Cl/Cu(111) with 6.1 Cl atoms nm⁻² adsorbed on the originally clean surface, in-plane supercell area: 0.66 nm2 by r2SCAN+rVV10 -> mean QTAIM charge of added chlorine bonded to 3 neighbouring Cu in an fcc hollow -0.52 e, mean bond length d_Cl–Cu of an fcc-site Cl adatom bonded to 3 Cu 2.359 Å
C (Fd-3m), recoiling C atom, bonded to 4 C, 184-atom cell at 0 K, kicked along [-1 -0.32 -0.49], 54° from pointing at a bonded neighbour, on a line that passes 0.4 Å from the C atom 2.9 Å ahead, one trajectory after a recoil of 42.8 eV by r2SCAN molecular dynamics -> residual C vacancy count 1, residual misplaced atom count (interstitial, shifted or anti-site) 2, number of atoms that replaced another atom of the same element 1, final displacement of the primary knock-on atom 3.1 Å
diamond cubic silicon, monovacancy (V_{Si}), charge +1, spin 1/2, about D2d symmetry, nucleus: Si with 4 Si at 2.35 to 2.41 Å, 3.95 Å from the atom with the most spin, mean of 4 alike by HSE06 hybrid DFT (remark: the ground state is unsure; may not be the lowest state of this charge; not fully relaxed; not the lowest state that a search found; the isotropic part lacks core polarization) -> Fermi-contact hyperfine coupling a for silicon-29 -4.65 MHz, axial component b of the ²⁹Si hyperfine tensor (A∥ = a + 2b) -0.79 MHz
gaseous Al(iPr)Cl, name: chloro(isopropyl)aluminium by CCSD(T)//ωB97X-D3(BJ) -> adiabatic ionization potential 6.78 eV
TiN(001)/m-ZrO₂(010)/TiN(001) stack with 5.5 extra O atoms per nm², Zr atom (bonded to 7 O at 2.09 to 2.39 Å; 2.3 Å from the defect's centre; 3.1 Å into the monoclinic ZrO2(010) from the electrode's outer plane) at an O vacancy (2.0 Å into the monoclinic ZrO2(010) from the electrode's outer plane) in a stack by LAK ΔSCF on r2SCAN geometries (remark: atoms' shifts narrowly missed their lab check; one small model of the interface; includes a wider rearrangement of the stack; atoms move off their sites; the defect has rebonded away from its first site; a final state screened by an electron from the metal, up to 1 eV under the poorly screened one; the oxide's binding energies are probably too high) -> Fermi-referenced Zr 3d binding energy of the solid minus the vacuum-referenced value for ZrF₄ gas -8.76 eV
an O dangling bond (backed by one Si) near the interface of amorphous SiO2 on monolayer MoS2, 0.5 Å into the amorphous SiO2 from interface 1, Fermi level at the VBM of monolayer MoS2, against H2 molecules by HSE06+D3(BJ) (remark: one site in one model; includes a wider rearrangement of the stack; not converged with the cell's size; not checked against measurements) -> defect formation energy from the H-passivated site, charge state +1 1.65 eV, defect formation energy from the H-passivated site, charge state 0 2.91 eV
ZrO2 (Pca21), interstitial Ta by HSE06 hybrid DFT (remark: this charge state isn't settled) -> d_NN(Ta–O) at q = +5 1.90 Å, d_NN(Ta–O) at q = +4 1.92 Å, d_NN(Ta–O) at q = +1 2.08 Å
clean Mo(110), reaction MoF6 → MoF5* + F* (dissociative adsorption), 1.12 nm² simulation cell by r2SCAN+rVV10 (remark: a structure isn't fully relaxed; other bonds change too) -> zero-point energy correction to the reaction energy from the separated reactants to the product -0.04 eV
P21/c-phase Hf₀.₅Zr₀.₅O₂ doped with tungsten (12.5% of cation sites), charge-balanced by cation vacancies (6.25% of cation sites), fully relaxed Zr₁₄Hf₁₂W₄O₆₄ supercell, one special quasi-random structure by r2SCAN+rVV10 (remark: not checked against measurements) -> mean optical dielectric constant 4.85
baddeleyite-type hafnia, substitutional Ti on the Hf site (Ti_{Hf}), total magnetic moment 0 μB for q = 0 and 1 μB for q = -1 by HSE06 hybrid DFT (remark: such energies were too low in their lab check) -> E_em for electron capture at q = 0 (vertical, if radiative) 0.94 eV, vertical photoionization energy for electron emission from charge state -1 2.99 eV
Ga₂S₃ analogue of monolayer α-In₂Se₃, at -2% biaxial strain, in a form that is polar, but stacked as AbBaC, on the polar form's lattice by DFT (PBEsol) (remark: not checked against measurements) -> total-energy difference E − E(polar) 10.65 meV per 5-atom cell
wurtzite Al0.67Sc0.33N with Ga on 8.33% of the cation sites, stress-free, one quasi-random Al28Sc16Ga4N48 cell by r2SCAN+rVV10 (remark: this method missed its lab check) -> high-frequency relative permittivity ε_∞ perpendicular to c 5.06, electronic dielectric constant along [0001] 5.30